First-principles data

## one H2 molecule on free-standing monolayer 1H-MoS2 with a vacancy of one Mo and three of its S neighbours (cut from the upper face), at the top-side physisorption well
HSE06-D3(BJ) on r2SCAN+rVV10 geometries results
remark: the defect has reconstructed, with an atom moved to another site
computed Γ–Γ electronic gap with 77 membrane atoms per supercell: 1.44 eV